Simulation summary

crystal, symmetry, theory, result
GdCsS4, P4/nbm, DFT-r2SCAN, formation enthalpy -1.42 eV atom⁻¹
barium metasilicate, P2_1/c, DFT-HSE06, calculated band gap 6.49 eV